Calculated properties

At the HSE06-D3(BJ)//r2SCAN+rVV10 with a ωB97M-V cluster correction level, the etch step (*Ge)(*GeH)2GeH + HCl(g) → (*Ge)(*GeH)2GeCl + H2(g) (HCl replacing H) on H/Ge(110) at a coverage of one H on every top-layer Ge atom (1.36 nm² surface cell) (remark: not checked against measurements; a state may be no true minimum) shows a reaction energy from separated reactants to adsorbed products of -0.71 eV and a desorption energy of the gas-phase product of 0.03 eV. At the RPBE//rev-vdW-DF2 level, the reaction BF3* → BF2* + F* on Mo(110) (remark: not checked against measurements) shows an energy of reaction with all species adsorbed separately of 0.06 eV. According to r2SCAN+rVV10//rev-vdW-DF2, the dissociation of adsorbed CH2OH into adsorbed CHOH and H on Rh(211) (remark: not checked against measurements; the slab's lower magnetic state isn't used) has an energy of reaction with all species adsorbed separately of -0.41 eV. At the RPBE//rev-vdW-DF2 level, the reaction TiBr4* + Si* → TiBr3* + SiBr* on Si-terminated C54-TiSi2(111) (remark: this method puts whole depositions too far uphill; the surface itself rearranges) shows an energy of reaction with all species adsorbed separately of -0.18 eV. According to r2SCAN+rVV10, the reaction SiMe2(tBu)(NMe2) → SiMe2(tBu)* + NMe2* (SiMe2(tBu)(NMe2) = (tert-butyl)(dimethylamino)dimethylsilane) on bare TiN(100) (1.16 nm² cell) (remark: not checked against measurements) has an energy change of reaction from isolated reactants to adsorbed products of -0.61 eV. At the rev-vdW-DF2 level, H loss from adsorbed Mo(NH2)Br3 to give Mo(NH)Br3* and H* on β-Mo2N(001) with Mo/N termination (remark: this method puts whole depositions too far uphill; the program warned about an electronic state) shows an energy of reaction with all species adsorbed separately of 0.01 eV. At the HSE06-D3(BJ)//r2SCAN+rVV10 level, the reaction B(C2H5)2* → BC2H5* + H* + C2H4(g) (β-hydride elimination; the group's β H atom goes to a surface Si atom that is two bonds from its site) at the two atoms of one dimer (Si-B(C2H5)2 and Si-H) on otherwise clean silicon (001)-(2×1) surface (2.36 nm² surface cell) (remark: not checked against measurements; its electronic state is in doubt) shows an E_rxn to fully separated products of 2.58 eV. At the optB88-vdW//rev-vdW-DF2 level, Ti(CH3)F3(a) + H(a) → TiF3(a) + CH4(a) on Al3Ti(110) (Al-terminated) (remark: this method puts whole depositions too far uphill) shows an energy of reaction with all species adsorbed separately of 0.12 eV.